Computed values

Compound & Space group & Case & Functional & Remark & Result \\
\hline
HfTiMoCo & F4̄3m & neutral antisite molybdenum on the hafnium sublattice, supercell of 32 atoms & HISS & doubtful & DOS near EF (about ±0.4 eV) 0.355 states/eV per atom \\
Ca₂Zn₃Ga₄Sn & P4̄m2 & - & BLYP & - & DOS near EF (about ±0.4 eV) 0.265 states/eV per atom \\
SrMg₂PtGe & I4mm & silver replacing magnesium, 1 in every 10 substituted & r²SCAN & - & DOS near EF (about ±0.4 eV) 0.431 states/eV per atom \\
Ti₂Ir₂Co₂GaAl & P4̄m2 & - & r²SCAN & - & DOS near EF (about ±0.4 eV) 0.303 states/eV per atom; spin polarization near the Fermi level 92.15 %; maximum local spin moment 1.289 μ_B \\
Y3Rh2AuIn3 & P31m & neutral In-on-Rh antisite, 27-atom cell & HISS & - & DOS near EF (about ±0.4 eV) 0.460 states/eV per atom \\
Hf₂TaSSe₅ & - & atomically thin sheet & GGA-PBEsol & - & DOS near EF (about ±0.4 eV) 0.317 states/eV per atom \\
Ba₂CuO₃ & Immm & cobalt replacing copper, 1 in every 5 substituted & r²SCAN & - & DOS near EF (about ±0.4 eV) 0.108 states/eV per atom; spin polarization near the Fermi level 4.95 %; total spin magnetic moment of the cell 2.999 μ_B; maximum local spin moment 1.676 μ_B \\
YScRhNi & F-43m & neutral Rh-on-Y antisite, 32-atom cell & BEEF-vdW & - & DOS near EF (about ±0.4 eV) 0.652 states/eV per atom \\